| Compound | Space group | Case | Theory | Remark | Result |
|---|---|---|---|---|---|
| manganese aluminum | Pmma | (100) surface plane, 21.3 Å thin film | r2SCAN | doubtful | WF 4.63 eV |
| auricupride (AuCu3) | - | Sc incorporated on the Cu sublattice, 1 of 24 replaced | r2SCAN | - | cell length a 3.760 Å; average bond length at the dopant site (12 nearest neighbors) 2.723 Å; ΔV_atom/V_atom 2.186 % |
| Mo2S6W | - | Cr incorporated on the W sublattice in a sheet, 1 of 4 replaced | WC | - | calculated largest energy gap near the Fermi level 1.468 eV; calculated E_LUMO − E_HOMO 1.468 eV |
| Cr3Cu2S8Ta | P2/m | - | PBEsol | not the ground state | density of states within about 0.4 eV of the Fermi energy 0.335 states/eV per atom; near-E_F spin polarization 31.21 %; largest local magnetic moment (spin contribution) 2.598 Bohr magnetons |